Computed values

Crystal	Symmetry	Case	Functional	Remark	Result	observed
Au3Ag5Te4	I4_1, tetragonal	-	r2SCAN+rVV10	-	magnetic moment 0.0 μB per atom	-
CrMnF7	C222_1, orthorhombic	-	r2SCAN+U+rVV10	-	formation energy -2.7 eV per atom	-
Zn3In2N4	R-3m	-	r2SCAN meta-GGA	-	formation energy 0.0 eV per atom	-
W2MgO6	Pmn2_1, orthorhombic	-	r2SCAN+U	-	bulk modulus 141 GPa	-
Mn7Sn	Amm2	-	r2SCAN meta-GGA	-	bulk modulus 75 GPa	-
dititanium trioxide (Ti2O3)	Immm, orthorhombic	-	r2SCAN meta-GGA	-	density 4.53 g/cm³; energy above competing phases -21 meV/atom	Ti2O3 (R-3c): density 4468 kg/m³
V4SiO9	Pc, monoclinic	-	r2SCAN+U	-	largest atomic moment 1.38 μB; magnetisation 0.00 T; lead of parallel spins over the best other order -21 meV per magnetic atom	-
Si3B10C(001) surface	Cm, monoclinic	-	r2SCAN meta-GGA	may be polar	surface energy 2.2 J/m²	-
GaZn3N3	P2_1/c, monoclinic	-	r2SCAN meta-GGA	-	density 6.28 g/cm³; energy above competing phases 40 meV/atom; cohesive energy 3.26 eV/atom	-
NbSc2O5	P2_1/c, monoclinic	-	r2SCAN meta-GGA	-	magnetic moment 0.0 μB per atom	-
HfGe3	Cmcm, orthorhombic	-	r2SCAN meta-GGA	-	volume 19 Å³ per atom	-
PtMgSc3P5	P3m1, trigonal	-	r2SCAN+rVV10	-	density 4.62 g/cm³; energy above competing phases 102 meV/atom; cohesive energy 5.08 eV/atom; states at Fermi level 0.15 per eV per atom	-
Pd15P2	R-3, rhombohedral	-	PBEsol+DMFT at 600 K with a fixed double counting, paramagnetic	-	paramagnet's gap by DMFT 0.0 eV; mass enhancement by DMFT 1.06; electronic heat capacity coefficient γ by DMFT, per formula unit 11.3 mJ/(mol K²); largest instantaneous local moment along one axis by DMFT 0.71 μB; paramagnet's largest lasting local moment along one axis by DMFT 0.02 μB	-
PtSiO4	Imma, orthorhombic	-	r2SCAN meta-GGA	-	volume 12 Å³ per atom	-
GaCr3Ti3Ge2	P-62m, hexagonal	double counting: fixed, bands: pbesol, kelvin: 600	PBEsol+DMFT at 600 K with a fixed double counting	-	magnetic ions' share of the states at the poorer edge of the gap by DMFT, taken as 0 if there is no gap or a wide band sets it 0.00 %	-
Nb3Li2O3	R-3m, rhombohedral	-	r2SCAN meta-GGA	-	density 6.30 g/cm³; energy above competing phases 163 meV/atom; cohesive energy 5.70 eV/atom; states at Fermi level 0.30 per eV per atom	-
P3O7(100) surface	Pnma, orthorhombic	-	r2SCAN+rVV10	-	ionization energy 9.4 eV	-
Ag2Ti3Ge3	Pmmn, orthorhombic	-	r2SCAN meta-GGA	-	magnetic moment 0.0 μB per atom	-
Mo3W	Fm-3m, cubic	-	r2SCAN meta-GGA	-	density 12.47 g/cm³; energy above competing phases 1 meV/atom; cohesive energy 6.22 eV/atom; states at Fermi level 0.53 per eV per atom	-
MoNi2O6	P-1, triclinic	-	r2SCAN+U	-	magnetic moment 0.0 μB per atom	-
Sc2SeS2	C2/c, monoclinic	-	diffusion Monte Carlo on cohesion (with LDA's fixed nodes)	-	cohesive energy by diffusion Monte Carlo 5.27 eV per atom	-
Tc3MnO8(101) surface	C222, orthorhombic	-	r2SCAN meta-GGA	-	surface energy 1.1 J/m²	-
Ba3Cu2O5	P-1	-	r2SCAN meta-GGA	-	density 6.11 g/cm³; energy above competing phases 86 meV/atom; cohesive energy 4.78 eV/atom	-
Co2Mn3SiO12H2	P2/m, monoclinic	-	r2SCAN+rVV10	-	shear modulus 158 GPa; Young's modulus 388 GPa	-